DFT results

crystal; case; method; remark; result
first transition state in the aqueous cleavage of the Si-C bond of Si(OH)3-C2H5 (a cluster model of a low-k film, as made or after a plasma) by water; "3 further explicit waters, in pure water, dissociative path; at this point: Si-C breaks and 3 H transfers"; ωB97M-V/SMD//B3LYP-D4; -; "Si-C Wiberg bond order (bond to the leaving group) 0.42; intrinsic atomic orbital charge on the central Si 1.84 e; intrinsic atomic orbital charge on the leaving C -0.73 e"
6-atom Bi cluster on Si(100)-(2×1):H with one H on each dimer atom; lowest-energy isomer identified, without surface reaction; DFT (PBEsol); "the same calculation in r2SCAN+rVV10 missed its lab check; a cluster changed between flat and heaped in this method; the flat form isn't level"; "binding energy per atom against free atoms (positive if bound) 2.47 eV; energy to split into adsorbed clusters of 4 and 2 atoms 1.68 eV"